DFT results

Task: estimate the the study of doping limits (r2SCAN+rVV10, against HSE06's band edges) result for ZrSnS3 (Pnma).
Answer: E_pin(p-type) − E_VBM 0.14 eV, n-type doping limit below the conduction band minimum -0.20 eV and minimum of the electron and hole doping limits -0.20 eV

Task: estimate the the study of doping limits (r2SCAN+rVV10, against HSE06's band edges) result for orthorhombic ordered Mg0.75Cd0.25Se (Pmn21).
Answer: E_pin(p-type) − E_VBM 0.22 eV and n-type doping limit below the conduction band minimum -0.16 eV

Task: estimate the the study of doping limits (r2SCAN, against HSE06's band edges) result for Ruddlesden-Popper Ba2SnO4 (I4/mmm).
Answer: E_pin(p-type) − E_VBM 0.82 eV and n-type doping limit below the conduction band minimum 0.04 eV

Task: estimate the the study of doping limits (r2SCAN+rVV10, against HSE06's band edges) result for AgGe2Te3 (P-1).
Answer: E_pin(p-type) − E_VBM -0.03 eV, n-type doping limit below the conduction band minimum 0.48 eV and minimum of the electron and hole doping limits -0.03 eV

Task: estimate the the study of doping limits (r2SCAN+rVV10, against HSE06's band edges) result for BaCuSF (P4/nmm).
Answer: E_pin(p-type) − E_VBM -0.76 eV and n-type doping limit below the conduction band minimum 1.803 eV

Task: estimate the the study of doping limits (r2SCAN+rVV10, against HSE06's band edges) result for triclinic Cu2ZnSiTeS3 (P1).
Answer: E_pin(p-type) − E_VBM 0.33 eV, n-type doping limit below the conduction band minimum 1.32 eV and minimum of the electron and hole doping limits 0.33 eV

Q: What does the study of doping limits (r2SCAN+rVV10, against HSE06's band edges) give for orthorhombic CaIn2Se4 (Cccm)?
A: The E_pin(p-type) − E_VBM is 0.36 eV.

Task: estimate the the study of doping limits (r2SCAN, against HSE06's band edges) result for orthorhombic CdSnO3 (cadmium metastannate) (Pnma).
Answer: E_pin(p-type) − E_VBM 1.68 eV and n-type doping limit below the conduction band minimum -1.39 eV

Q: What does the study of doping limits (r2SCAN+rVV10, against HSE06's band edges) give for orthorhombic CaSn2O3 (Pcca)?
A: The E_pin(p-type) − E_VBM is 0.28 eV and the n-type doping limit below the conduction band minimum is 0.01 eV.

Task: estimate the the study of doping limits (r2SCAN+rVV10, against HSE06's band edges) result for Cu2CdSnTe4 (I-42m).
Answer: E_pin(p-type) − E_VBM -0.06 eV and n-type doping limit below the conduction band minimum 0.288 eV

Task: estimate the the study of doping limits (r2SCAN, against HSE06's band edges) result for orthorhombic Cu2SnSe2S (Cmc21).
Answer: E_pin(p-type) − E_VBM -0.69 eV

Task: estimate the the study of doping limits (r2SCAN, against HSE06's band edges) result for tetragonal Ag2MgGeTe4 (I-4).
Answer: E_pin(p-type) − E_VBM 0.14 eV, n-type doping limit below the conduction band minimum 0.44 eV and minimum of the electron and hole doping limits 0.14 eV